Calculations on Mn2Co2SiGe (Pmc2_1, #26) with DFT-PBE yield a largest atomic spin magnetic moment of 3.090 μ_B.

Calculations on siderite (FeCO3) (R-3c, #167) with optB88-vdW (remark: not the ground state) yield a largest atomic spin magnetic moment of 3.590 μ_B. Measurements on it find an ordered moment of 5 μB (calcite type, for Fe, neutron diffraction).

Calculations on HfTi2VO8 (P2, #3) with PBE+U (remark: doubtful: the run may have ended in a false, metastable or unconverged electronic or spin state) yield a largest atomic spin magnetic moment of 1.145 μ_B.

With r2SCANh, we obtain for Li2VO3 (Cc, #9) (ferromagnetic) a largest atomic spin magnetic moment of 0.834 μ_B.

With DFT-PBE, we obtain for NaMn7O7F (P3m1, #156) (uniaxially strained by +1.6% along [0001]) (remark: not the ground state) a largest atomic spin magnetic moment of 4.004 μ_B, an E_strain of 0.572 meV/atom and an axial stress under uniaxial loading (tensile positive) of 0.916 GPa.

With PBE+U, we obtain for EuNiIn4 (P21/m) a largest atomic spin magnetic moment of 6.730 μ_B.

Calculations on Mn2BiBr (P3m1, #156) with DFT-r2SCAN yield a largest atomic spin magnetic moment of 4.329 μ_B.

With PW91+U, we obtain for KEuHfWO6 (F-43m, #216) a largest atomic spin magnetic moment of 6.736 μ_B.

With LDA+U, we obtain for PbMnI4 (R-3m, #166) a largest atomic spin magnetic moment of 4.551 μ_B.

Calculations on Hf2ZrNi3Si3 (P2_1/m, #11) with DFT-PBE yield a largest atomic spin magnetic moment of 0.000 μ_B.

With DFT-HSE06, we obtain for Mo3ReS5Se3 (P3m1) a largest atomic spin magnetic moment of 0.533 μ_B.

With DFT-PBEsol, we obtain for BaFe2TiO6 (R3) a largest atomic spin magnetic moment of 3.621 μ_B.